| crystal | symmetry | system | method | remark | result |
|---|---|---|---|---|---|
| Ba5Pt2In | Fmmm, no. 69 | Ge substitutional on In, 1 in 4 | r²SCAN | - | density of electronic states g(E) within roughly 0.4 eV on either side of the Fermi level 0.680 states/eV per atom |
| Mo2Se3Te | - | neutral Te vacancy in a sheet, 36-atom cell | HSE12s | doubtful | conduction band minimum below the vacuum level 4.43 eV |
| CdZnS2 | Pmm2, no. 25 | As substitutional on S (next to 4 Cd), 1 in 12 | r²SCAN | - | a-axis length 3.907 angstrom; b-axis lattice constant 12.20 angstrom; c 5.655 angstrom; avg. dopant–NN distance (4 neighbors) 2.581 angstrom; relative change in mean atomic volume 0.710 % |
| zircon (ZrSiO4) | - | Ga substitutional on Zr, 1 in 6 | BEEF-vdW | doubtful: the moment doesn't fit the electron count, so bands are partly filled on this k-mesh | total spin magnetic moment of the cell 0.697 μB; largest local spin magnetic moment μ_spin 0.043 μB |